Calculations on a single W adatom on the Ru_0.75Au_0.25 top layer of Ru(0001) with r2SCAN+rVV10 (remark: not checked against measurements; the program warned about an electronic state; the slab's magnetism may be an artefact; the added element's arrangement is assumed) yield a barrier for exchange with a surface atom of 2.257 eV.